DFT results

formula; case; theory; remark; core-electron binding energy shift ΔCEBE of Ga 2p from the Ga mean in the defect-free film [eV]
am-InGaZnO₄; "Ga atom (with a share of the trapped electrons; neighbours O at 1.89, 1.90 and 1.95 Å; nearest metal Zn at 2.42 Å; 1.75 Å from the defect) at an O vacancy (charge 0; the missing O was bonded to 1 In, 1 Ga and 1 Zn; nearest metals Zn at 1.7 Å, Ga at 1.7 Å, In at 2.5 Å, Ga at 2.6 Å and In at 2.9 Å)"; r²SCAN ΔSCF; "not checked against measurements; a learned potential made the glass; includes a lasting rearrangement of the glass"; -0.90